compound & space group & case & theory & remark & binding energy of interstitial fluorine to the vacancy excluding ZPE (positive for attraction) [eV] & F–vacancy binding energy (relative to interstitial F, positive for attraction, with r2SCAN ZPE correction) [eV] \\
\hline
OsAl & Pm$\bar{3}$m, cubic & F trapped at a vacancy of Al, 2-fold Al-coordinated F, one Os atom transferred from the Os to the Al sublattice & r2SCAN+rVV10 on rescaled r2SCAN geometries & not checked against measurements; the lone vacancy reconstructs, with one Os atom moved from its own site to a site of Al & 3.36 & 3.38 \\